DFT results

At the DFT (r2SCAN) level, Eu2SiN3 (space group Cmce) shows an elongation of the crystal's equilibrium form of 1.15, a Wulff shape flatness of 1.17, a relative area of the most exposed facet family in the Wulff construction of 35 %, an area-averaged γ of the equilibrium crystal shape (ECS) of 1.225 J/m², an E_f of a 5 nm nanoparticle of -1.283 eV/atom and a sphericity of the equilibrium crystal shape of 0.89. According to DFT (r2SCAN), hexagonal ZrRuAs has an elongation of the crystal's equilibrium form of 1, a Wulff shape flatness of 1.069, a relative area of the most exposed facet family in the Wulff construction of 74 %, an area-averaged γ of the equilibrium crystal shape (ECS) of 1.53 J/m², an E_f of a 5 nm nanoparticle of -0.742 eV/atom and a sphericity of the equilibrium crystal shape of 0.92. At the DFT (r2SCAN) level, BaZn2O3 (space group Immm) shows an elongation of the crystal's equilibrium form of 1.04, a Wulff shape flatness of 1.21, a relative area of the most exposed facet family in the Wulff construction of 22 %, an area-averaged γ of the equilibrium crystal shape (ECS) of 0.91 J/m², an E_f of a 5 nm nanoparticle of -1.936 eV/atom and a sphericity of the equilibrium crystal shape of 0.962. At the DFT (r2SCAN) level, thenardite (sodium sulfate) (space group Fddd) shows an elongation of the crystal's equilibrium form of 1.15, a Wulff shape flatness of 1.24, a relative area of the most exposed facet family in the Wulff construction of 70 %, an area-averaged γ of the equilibrium crystal shape (ECS) of 0.38 J/m², an E_f of a 5 nm nanoparticle of -1.930 eV/atom and a sphericity of the equilibrium crystal shape of 0.897. According to r²SCAN+rVV10, SrCu2Ga3 (space group Cmcm) has an elongation of the crystal's equilibrium form of 1.05, a Wulff shape flatness of 1.03, a relative area of the most exposed facet family in the Wulff construction of 19 %, an area-averaged γ of the equilibrium crystal shape (ECS) of 1.203 J/m², an E_f of a 5 nm nanoparticle of -0.213 eV/atom and a sphericity of the equilibrium crystal shape of 0.97. According to DFT (r2SCAN), MnCo2Ni8 (space group C2/m) has an elongation of the crystal's equilibrium form of 1.004, a Wulff shape flatness of 1.01, an area-averaged γ of the equilibrium crystal shape (ECS) of 2.25 J/m², an E_f of a 5 nm nanoparticle of 0.138 eV/atom and a sphericity of the equilibrium crystal shape of 0.92. At the DFT (r2SCAN) level, the thulium zirconium nitride Tm4ZrN5 (space group I4/m) shows an elongation of the crystal's equilibrium form of 1, a Wulff shape flatness of 1.02, an area-averaged γ of the equilibrium crystal shape (ECS) of 1.36 J/m², an E_f of a 5 nm nanoparticle of -1.951 eV/atom and a sphericity of the equilibrium crystal shape of 0.81. At the DFT (r2SCAN) level, TiRh5 intermetallic (space group Cmmm) shows an elongation of the crystal's equilibrium form of 1.01, a Wulff shape flatness of 1.1, an area-averaged γ of the equilibrium crystal shape (ECS) of 2.373 J/m², an E_f of a 5 nm nanoparticle of -0.175 eV/atom and a sphericity of the equilibrium crystal shape of 0.94. At the DFT (r2SCAN) level, the nickel iridium oxide NiIrO4 (space group Cmmm) shows an elongation of the crystal's equilibrium form of 1.09, a Wulff shape flatness of 1.73, a relative area of the most exposed facet family in the Wulff construction of 41 %, an area-averaged γ of the equilibrium crystal shape (ECS) of 1.19 J/m² and an E_f of a 5 nm nanoparticle of -0.854 eV/atom. At the DFT (r2SCAN) level, Zr2Nb2Pt (space group I4/mmm) shows an elongation of the crystal's equilibrium form of 1, a Wulff shape flatness of 1.06, an area-averaged γ of the equilibrium crystal shape (ECS) of 1.95 J/m², an E_f of a 5 nm nanoparticle of -0.193 eV/atom and a sphericity of the equilibrium crystal shape of 0.96. According to r²SCAN+rVV10, LuTc2 Laves phase has an elongation of the crystal's equilibrium form of 1.02, a Wulff shape flatness of 1, a relative area of the most exposed facet family in the Wulff construction of 33 %, an area-averaged γ of the equilibrium crystal shape (ECS) of 2.51 J/m², an E_f of a 5 nm nanoparticle of 0.057 eV/atom and a sphericity of the equilibrium crystal shape of 0.97. At the r²SCAN+rVV10 level, the barium indium selenide BaIn4Se7 (space group Pmn21) (remark: with most of the surface rearranged) shows an elongation of the crystal's equilibrium form of 1.04. At the DFT (r2SCAN) level, Sc2Al intermetallic (space group P63/mmc) shows an elongation of the crystal's equilibrium form of 1.08, a Wulff shape flatness of 1, a relative area of the most exposed facet family in the Wulff construction of 49 %, an area-averaged γ of the equilibrium crystal shape (ECS) of 1.37 J/m², an E_f of a 5 nm nanoparticle of -0.145 eV/atom and a sphericity of the equilibrium crystal shape of 0.94. According to DFT (r2SCAN), RbAc3Pt8 (space group R3m) has an elongation of the crystal's equilibrium form of 1, a Wulff shape flatness of 1.194, a relative area of the most exposed facet family in the Wulff construction of 25 %, an area-averaged γ of the equilibrium crystal shape (ECS) of 0.96 J/m², an E_f of a 5 nm nanoparticle of -0.748 eV/atom and a sphericity of the equilibrium crystal shape of 0.96. According to DFT (r2SCAN), the barium zirconium oxide Ba3Zr2O6 (space group I4/mmm) has an elongation of the crystal's equilibrium form of 1, a Wulff shape flatness of 1.568, a relative area of the most exposed facet family in the Wulff construction of 37 %, an area-averaged γ of the equilibrium crystal shape (ECS) of 0.74 J/m², an E_f of a 5 nm nanoparticle of -3.056 eV/atom and a sphericity of the equilibrium crystal shape of 0.88. According to r²SCAN+rVV10, the palladium copper hydride Pd2Cu2H (space group P4/mmm) (remark: with most of the surface rearranged) has an elongation of the crystal's equilibrium form of 1.05, a Wulff shape flatness of 1, a relative area of the most exposed facet family in the Wulff construction of 43 %, an area-averaged γ of the equilibrium crystal shape (ECS) of 1.67 J/m², an E_f of a 5 nm nanoparticle of 0.050 eV/atom and a sphericity of the equilibrium crystal shape of 0.95.